When tetragonal Hf2Zr3Zn intermetallic in P4/mmm, No. 123 is calculated with MS-B86bl, the DOS within ~0.2 eV of EF is 1.261 states/eV per atom.
When LaSnSbO6 in P312 is calculated with r2SCAN, the ΔEf is -2.35 eV per atom.
We ran PBEsol on orthorhombic SrCu2GaSn intermetallic in Imm2, No. 44 (lattice parameters set to SrAg2GaSn values) (remark: without LO-TO splitting) and found that its top zone-centre optical mode is 157 cm-1.
When trigonal ZrSn3S7Se in P3m1, No. 156 is calculated with LDA (remark: doubtful: it includes the strain energy of another functional's geometry), the ΔEf is -0.78 eV per atom.